Calculated properties

Ca₆Si₂NF (Fm3̄m) was studied in PET-MAD-S 1.6 (machine-learned potential), where its bulk modulus equals 51 GPa. A sheet of WMoSSe3 (Pmc21) (1 layer) was studied in rVV10, where its calculated smallest direct gap equals 1.506 eV. Within SevenNet-l3i5 (machine-learned potential), CdSn₅Te₆ (C2/m) is found to have a volume of 32.2 Å³/atom. The (010) face of Ba₅Ca (Amm2) (8.5 Å thick film) was studied in BEEF-vdW, where its work function equals 2.58 eV. Zr₂FePd (P4/mmm) was studied in PET-OMat-S (machine-learned potential) (remark: doubtful: it relaxed to a cell whose proportions differ from the given one's by over 8%), where its lowest optical phonon at the zone centre (negative if imaginary) equals 90.17 cm⁻¹. MoPt₃Ni₃ (P6₃/m) was studied in HSE (remark: doubtful: it includes the strain energy of another functional's geometry), where its energy of formation equals -0.05 eV/atom. The (112̄0) face of BaFeO₆I (P312) (7.9 Å thick film) was studied in r²SCAN (remark: not the ground state), where its surface energy equals 0.87 J/m2. KRbGeI₄ (Cmcm) was studied in PET-MAD-S 1.6+D3(BJ) (machine-learned potential), where its elastic Debye temperature equals 125.1 K. Within r2SCAN+D3(BJ), a silicon substitutional on carbon (next to 3 Ta and 3 Zr) in Zr₂Ta₂WC₅ (C2/m) (substitution level 1/15) is found to have a density of states within about 0.4 eV of the Fermi level of 0.258 states/eV per atom. The (100) surface of Lu2Au2In (P4/mbm) (7.7 Å film) was studied in PET-OMat-S (machine-learned potential), where its surface energy equals 1.18 J/m2. The (010) face of NiYb (Pnma) (5.8 Å thick film) was studied in r²SCAN, where its work function equals 3.20 eV. Mn3CoNi4Al8 (I4/mmm) was studied in rVV10, where its volume equals 12.4 Å³/atom. Within WC, a neutral selenium vacancy (6-fold site) in a sheet of Bi₂SSe₂ (calculated in a cell of 35 atoms) (remark: doubtful) is found to have an electron affinity of 4.97 eV. Within r2SCAN+SOC, a phosphorus substitutional on sulfur (6-fold site) in Ca₃Sc₃ZnS₈ (R3̄m) (substitution level 1/16) is found to have a density of states within about 0.4 eV of the Fermi level of 0.167 states/eV per atom. Within r2SCAN+SOC, the (112̄0) face of Nb₄V₂Mo₃ (P3̄m1) (6.7 Å thick film) is found to have a surface energy of 2.66 J/m2. The (100) face of Sr₂Cu₂ZnO₂S₂ (I4/mmm) (6.0 Å thick film) was studied in r2SCAN+D3(BJ)-ATM, where its electron affinity equals 3.03 eV. Within GGA-PBEsol, Ti₃AuAl₂ (Cmmm) is found to have an elastic Debye temperature of 388.8 K. Within r²SCAN, Sc₅As₄Se (Immm) is found to have a calculated band gap of 0.00 eV. Within HSE, the (110) face of RbKMnF₆ (F4̄3m) (8.8 Å thick film) is found to have a mean distance to the nearest neighbour of 2.036 Å, a distance between the film's outermost nuclei of 8.305 Å and a shortest distance between two atoms of 1.785 Å. YNi₃Ga₂ (P6/mmm) was studied in GGA-PBEsol, where its density of states within about 0.4 eV of the Fermi level equals 0.552 states/eV per atom. Within DFT-LDA, an aluminum substitutional on zinc in Rb₂ZnAsH (P2₁/m) (substitution level 1/6) (remark: doubtful: it includes the strain energy of another functional's geometry) is found to have a substitution energy of 0.40 eV. Within SevenNet-0 (machine-learned potential), Ba4Zn2AsP3 (P1) is found to have an elastic Debye temperature of 181.5 K. Within PBEsol+SOC, the (010) face of SmSeO₃Cl (Pnma) (7.1 Å thick film) is found to have a net moment of 0.83 μB/atom. Within r2SCAN+rVV10, the (110) face of MgNi₂Ga (P4/mmm) (6.2 Å thick film) is found to have a work function of 4.54 eV. Ca₂Ni₄AlSi₃ (P4̄m2) was studied in GGA-PBEsol, where its density of states within about 0.4 eV of the Fermi level equals 0.625 states/eV per atom. Within r²SCAN, the (101) surface of La4YGa5 (P4/mmm) (14.4 Å film) (remark: doubtful) is found to have a density of states within about 0.2 eV of the Fermi level of 0.573 states/eV per atom. Within r²SCAN, Pd substituting for Ni (site 1 of 2) in Ni3V2O8 (Cmce) (1 in 6) (remark: doubtful: the run may have ended in a false, metastable or unconverged electronic or spin state) is found to have a substitution energy of 2.93 eV. Within GGA-PBEsol, the (110) face of K₂PuCl₆ (C2/m) (11.7 Å thick film) is found to have a largest spin moment on one atom of 3.949 μB. Sr₆SeTe₅ (C2/m) was studied in GGA-PBEsol, where its lowest optical phonon at the zone centre (negative if imaginary) equals 61.76 cm⁻¹. A zirconium substitutional on niobium in Nb₂V₃Rh (P6₃/mmc) (substitution level 1/12) was studied in optB88-vdW, where its density of states within about 0.4 eV of the Fermi level equals 1.139 states/eV per atom. ScCu₂AlGa₂ (Cccm) was studied in mBEEF (remark: doubtful: it includes the strain energy of another functional's geometry), where its energy of mixing from ScCu2Al3 and ScCu2Ga3 in the P6/mmm structure equals -14.14 meV/atom. A copper substitutional on germanium in MnGaGe (P4/nmm) (substitution level 1/8) was studied in PBEsol+DMFT, where its largest lasting moment of a d shell in the paramagnet equals 2.073 μB and its largest instantaneous moment of a d shell equals 2.664 μB.